- amorphous InGaZnO4 quenched at 270 K/ps, O atom (neighbours Ga at 1.91 Å (which has 4 O), Ga at 1.91 Å (3 O), Zn at 2.06 Å (4 O), In at 2.39 Å (6 O); 3.64 Å from the defect) at an O vacancy holding one H (charge 0; as H on metal; the missing O was bonded to 1 In, 1 Ga and 2 Zn; nearest metals Ga at 1.8 Å, Zn at 2.1 Å, In at 2.4 Å, Zn at 2.6 Å and Ga at 2.6 Å): LAK on r²SCAN geometries (remark: not checked against measurements; a learned potential made the glass; this form is never the stable one in HSE06) ¹⁷O Fermi contact term -32.9 MHz, smallest-magnitude principal component of the oxygen-17 hyperfine interaction -22.8 MHz, principal value of A(¹⁷O) with the second-largest magnitude -23.1 MHz, ¹⁷O hyperfine tensor eigenvalue of greatest magnitude -52.8 MHz